Calculated properties

trigonal MoWTe3Se [P3m1]
functional: r2SCAN+rVV10
atomic volume: 24 A^3/atom

tetragonal Ga4Pt3MgBa2 [P-4m2]
functional: DFT (r2SCAN)
atomic volume: 22 A^3/atom

monoclinic AlZnMg3 [C2/m]
functional: DFT (r2SCAN)
atomic volume: 20 A^3/atom

cubic AuAg4La [F-43m]
functional: DFT (r2SCAN)
atomic volume: 20 A^3/atom